compound; symmetry; theory; remark; formation energy [eV per atom]
Ce4CuPt3In2; Amm2; DFT-HSE06; doubtful: it includes the strain energy of another functional's geometry; -0.94
Zn8S3O2SeTe2; Pmm2; DFT-HSE06; doubtful: it includes the strain energy of another functional's geometry; -0.82
Mg3Sn5O8; P4mm; DFT-HSE06; doubtful: it includes the strain energy of another functional's geometry; -1.61
Cd4SSe3; Amm2; MACE-MPA-0 (machine-learned potential); -; -0.63
CaGe2O5; Pbam; r2SCAN+rVV10; -; -2.36
Fr4Mg2Se3S; Cm; DFT-PBEsol; -; -1.21
TiPo; P6_3/mmc; DFT-PBEsol; -; -0.23
Sc3Hf2N4; C2/m; vdW-DF2; doubtful: it includes the strain energy of another functional's geometry; -1.68
Cd2HgS2Te; I-4m2; r2SCAN+D4; -; -0.52
In4AlPAs4; I-4m2; DFT-r2SCAN; -; -0.43
Y3Sn4; Cmcm; DFT-PBEsol; -; -0.77
Fe3Co2Pt4; C2/m; BLYP; doubtful: it includes the strain energy of another functional's geometry; -0.09